r²SCAN gives a Ga vacancy with added H near the interface of Al2O3 on GaN(0001) (0.8 Å into the GaN from interface 1, the Ga face, (0001), of GaN against Al2O3) (remark: one site in one model; not checked against measurements) a binding energy (positive if bound) relative to interstitial H 5.1 Å into the GaN (Fermi level at mid-gap of GaN) of 3.51 eV.